According to r²SCAN, 4H-SiC (P63mc) doped with 7.6×10²⁰ cm⁻³ As (1.56% of the Si sublattice) (neutral dopant in a periodic supercell, quasi-cubic site with 4 C neighbors, undoped r2SCAN lattice parameters, 3m site symmetry, without SOC) (remark: not checked against measurements; another form is close in energy, and other methods may prefer it) has a ratio of free-electron concentration to dopant concentration of 1.
According to TASK on r2SCAN geometries, bulk SiGe (F-43m) in which 3.7% of the germanium sites are occupied by antimony (impurity density 8.7×10²⁰ cm⁻³) (ordered alloy, neutral dopants in a periodic supercell, undoped r2SCAN lattice parameters, without SOC) (remark: not checked against measurements) has a ratio of free-electron concentration to dopant concentration of 1.